Crystal	Space group	Case	Theory	Remark	Result
Si<sub>5</sub>C<sub>3</sub>Ge<sub>2</sub>	Cm	Ga substituting for Si (GaSi) (site 5 of 5), 6.67% Ga	r2SCAN meta-GGA	doubtful	average distance from the dopant atom to the nearest neighboring atom 1.976 Å
tetragonal BaO2	I4/mmm	Cl substituting for O, 25% Cl	DFT (PBE)	-	average distance from the dopant atom to the nearest neighboring atom 3.190 Å; ΔV/V (per-atom volumes) 32.78 %
CsRbSnI<sub>6</sub>	F-43m	Te substituting for I (TeI), 16.7% Te	DFT (PBEsol)	-	average distance from the dopant atom to the nearest neighboring atom 2.872 Å; ΔV/V (per-atom volumes) -5.686 %
Hf<sub>2</sub>TiVO<sub>8</sub>	Pm	P substituting for O (P<sub>O</sub>) (site 3 of 8), 1 in 16	DFT (PBEsol)	-	average distance from the dopant atom to the nearest neighboring atom 2.140 Å; ΔV/V (per-atom volumes) -6.916 %